{"formula": "popovite (Cu5O2(AsO4)2)", "xc": "r2SCAN+U", "IR intensity of the strongest mode [km/mol per formula unit]": 1390, "total IR intensity per unit volume [km/mol per Å³]": 47.97, "fraction of the total IR intensity in the strongest line [%]": 15, "maximum phonon frequency ω_max at the Gamma point (no NAC) [1/cm]": 836}
{"formula": "cubic perovskite AgMgF3", "xc": "r2SCAN+rVV10", "IR intensity of the strongest mode [km/mol per formula unit]": 497, "total IR intensity per unit volume [km/mol per Å³]": 20.14, "fraction of the total IR intensity in the strongest line [%]": 42, "maximum phonon frequency ω_max at the Gamma point (no NAC) [1/cm]": 560}
{"formula": "Ba2MnSi2O7", "sg": "P-421m", "xc": "r2SCAN+U", "IR intensity of the strongest mode [km/mol per formula unit]": 1551, "total IR intensity per unit volume [km/mol per Å³]": 38.87, "fraction of the total IR intensity in the strongest line [%]": 21, "maximum phonon frequency ω_max at the Gamma point (no NAC) [1/cm]": 989}
{"formula": "Ag4CuBr5", "sg": "R3m", "xc": "r²SCAN", "IR intensity of the strongest mode [km/mol per formula unit]": 196, "total IR intensity per unit volume [km/mol per Å³]": 1.83, "fraction of the total IR intensity in the strongest line [%]": 38, "maximum phonon frequency ω_max at the Gamma point (no NAC) [1/cm]": 167}
{"formula": "Cu2ZnSiSeS3", "sg": "Cm", "xc": "r²SCAN", "IR intensity of the strongest mode [km/mol per formula unit]": 543, "total IR intensity per unit volume [km/mol per Å³]": 14.18, "fraction of the total IR intensity in the strongest line [%]": 26, "maximum phonon frequency ω_max at the Gamma point (no NAC) [1/cm]": 490}
{"formula": "Fe2O(BO3)", "sg": "P21/c", "xc": "r2SCAN+U+rVV10", "IR intensity of the strongest mode [km/mol per formula unit]": 1554, "total IR intensity per unit volume [km/mol per Å³]": 91.10, "fraction of the total IR intensity in the strongest line [%]": 25, "maximum phonon frequency ω_max at the Gamma point (no NAC) [1/cm]": 1371}
{"formula": "MgFeCr4O8", "sg": "F-43m", "xc": "r²SCAN", "IR intensity of the strongest mode [km/mol per formula unit]": 2964, "total IR intensity per unit volume [km/mol per Å³]": 80.88, "fraction of the total IR intensity in the strongest line [%]": 25, "maximum phonon frequency ω_max at the Gamma point (no NAC) [1/cm]": 670}
{"formula": "CuV(PO4)2", "sg": "P21/m", "xc": "r2SCAN+U", "IR intensity of the strongest mode [km/mol per formula unit]": 2530, "total IR intensity per unit volume [km/mol per Å³]": 97.68, "fraction of the total IR intensity in the strongest line [%]": 19, "maximum phonon frequency ω_max at the Gamma point (no NAC) [1/cm]": 1227}
{"formula": "marokite (CaMn2O4)", "xc": "r2SCAN+U", "IR intensity of the strongest mode [km/mol per formula unit]": 1242, "total IR intensity per unit volume [km/mol per Å³]": 74.85, "fraction of the total IR intensity in the strongest line [%]": 22, "maximum phonon frequency ω_max at the Gamma point (no NAC) [1/cm]": 717}